Simulation summary

LDA predicts that Ba₂Ni₂Al (space group Immm) has an average DOS within approximately ±0.2 eV of the Fermi level of 0.833 states/eV per atom.
r²SCAN gives SrAg4Zn (space group P-6m2) (remark: doubtful) an average DOS within approximately ±0.2 eV of the Fermi level of 0.426 states/eV per atom.
r²SCAN predicts that Nb₂MoAs₆ (space group C222) has an average DOS within approximately ±0.2 eV of the Fermi level of 0.446 states/eV per atom.
r²SCAN gives CoPtNi₂ (space group I4̄m2) (remark: doubtful) an average DOS within approximately ±0.2 eV of the Fermi level of 0.998 states/eV per atom and an average Fermi velocity of 2.898 10⁵ m/s.
LDA gives YPtAu4 (space group F-43m) an average DOS within approximately ±0.2 eV of the Fermi level of 0.521 states/eV per atom.
PBEsol predicts that TiNi₆As (space group P4/mmm) has an average DOS within approximately ±0.2 eV of the Fermi level of 0.544 states/eV per atom.
optB88-vdW gives MnIrCoPb (space group F-43m) (on the lattice of MnIrCoGe) an average DOS within approximately ±0.2 eV of the Fermi level of 0.297 states/eV per atom, an average Fermi velocity of 5.684 10⁵ m/s, a spin polarization near E_F of 55.20 % and a maximum local spin moment of 3.293 μ_B.
r²SCAN+rVV10 gives TiNi₂Zn (space group P4/mmm) an average DOS within approximately ±0.2 eV of the Fermi level of 0.759 states/eV per atom and an average Fermi velocity of 3.241 10⁵ m/s.